[r2SCAN+rVV10] OH-terminated m-HfO₂(1̄11) (terminal OH: 2.3 nm⁻², bridging OH: 2.3 nm⁻²), surface O atom (bonded to 3 Hf, and to Si of the adsorbate; 1.3 Å below the adsorbate-free surface's top heavy atom) beside the adsorbed product of the step O-Si(OEt)3* + H2O → O-Si(OH)(OEt)2* + EtOH (earlier: Si(OEt)4 binds at O-H and loses OEt as EtOH), adsorbed at an areal density of 0.76/nm² (remark: the product may have lower forms): minimum O–Hf bond length = 2.21 Å, maximum bond distance r_max(O–Hf) = 2.24 Å, O–Si bond length to the adsorbate = 1.84 Å